DFT results

## Ga3PdIr2 in #123
r2SCAN results
mean Bader basin volume (Ir): 18.0 Å³
mean Bader basin volume (Pd): 16.7 Å³
mean Bader basin volume (Ga): 10.7 Å³

## GaZnLa6 in #139
r2SCAN results
mean Bader basin volume (La): 33.4 Å³
mean Bader basin volume (Zn): 28.7 Å³
mean Bader basin volume (Ga): 31.8 Å³

## Hg2KRbCl6 in #15
r2SCAN+rVV10 results
mean Bader basin volume (Rb): 27.4 Å³
mean Bader basin volume (K): 20.5 Å³
mean Bader basin volume (Hg): 24.0 Å³
mean Bader basin volume (Cl): 33.3 Å³

## MoPaNa2O6 in #12
r2SCAN results
mean Bader basin volume (Na): 8.6 Å³
mean Bader basin volume (Pa): 15.9 Å³
mean Bader basin volume (Mo): 9.4 Å³
mean Bader basin volume (O): 14.7 Å³